{"formula": "Ta", "sg": "No. 229", "case": "randomly distributed substitutional Zn on Ta sites, 6.0 per 100 lattice sites", "xc": "PBEsol", "d_min(Zn–Zn) [Å]": 2.71, "closest Zn···Ta contact [Å]": 2.74, "d_min(Ta–Ta) [Å]": 2.75}